formula; symmetry; case; theory; result; measured
ThCo₂Si₂ (thorium cobalt silicide); I4/mmm, No. 139; without spin polarization; r2SCAN meta-GGA; "calculated density 8.74 g/cm³; E_coh per atom 5.65 eV per atom; density of states at the Fermi energy 0.766 per eV per atom"; -
Ti₇FeC₆N₂; Fm-3m, No. 225; -; r2SCAN meta-GGA; "calculated density 5.25 g/cm³; energy above the lowest-energy combination of other phases 125 meV atom⁻¹; E_coh per atom 6.80 eV per atom; density of states at the Fermi energy 0.27 per eV per atom"; -
ZrCo₃Ge₃ (zirconium cobalt germanide); Cmmm, No. 65; -; r2SCAN meta-GGA; "calculated density 8.48 g/cm³; energy above the lowest-energy combination of other phases 82 meV atom⁻¹; E_coh per atom 4.78 eV per atom; density of states at the Fermi energy 0.45 per eV per atom"; -
MnTe (manganese telluride); P4/nmm, No. 129; -; r2SCAN+rVV10; "calculated density 5.27 g/cm³; E_coh per atom 3.55 eV per atom"; "MnTe (P63/mmc): cohesive energy = 585 kJ/mol (heats of formation); MnTe (hexagonal, P63/mmc): density = 6 g/cm³ (298 K)"